{"formula": "InGaSe₂ (indium gallium selenide)", "case": "two-dimensional structure", "xc": "PBEsol", "remark": "doubtful", "electron affinity χ [eV]": 4.39}